Simulation summary

Formula; Symmetry; Functional; Result; experiment
NaV2F6; Pc; r2SCAN+U; calculated least direct gap 0.14 eV; -
NaMnCd3P3; R3m; r2SCAN+rVV10; formation energy -0.3 eV per atom; -
WSiI2Cl5; P21/m; r2SCAN+U+rVV10; energy above competing phases 33 meV/atom; -
TlAlSBr2; Immm; r2SCAN+rVV10; net magnetic moment 0.0 μB per atom; -
Cu2CdCl4; I-4; HSE; calculated band gap 2.5 eV; -
PI4Cl3; Cm; r2SCAN+D4; formation energy -0.4 eV per atom; -
CsTl2TaS4; I-42m; r²SCAN; volume 32 Å³ per atom; -
UFe2SiC; Cmcm; r²SCAN; "largest atomic moment 2.13 μB; magnetisation 0.00 T; size of the spin polarisation at Fermi level 0.0 %; lead of parallel spins over the best other order -18 meV per magnetic atom"; -
Li2CuW2O8; P-1; r²SCAN; net magnetic moment 0.0 μB per atom; -
RbBeAuS2; Cmme; HSEsol; "calculated least direct gap 1.98 eV; calculated band gap with spin-orbit coupling 1.71 eV; density 5.25 g/cm³; energy above competing phases 33 meV/atom"; -
La6Pb2CN; Fm-3m; r²SCAN; "shear modulus 41.8 GPa; Young's modulus 104 GPa"; -
Na2TiO3; C2/c; r²SCAN; "density 2.96 g/cm³; energy above competing phases -19 meV/atom; cohesive energy 5.22 eV/atom"; Na2TiO3 (phase not stated): density = 3.19 g/cm³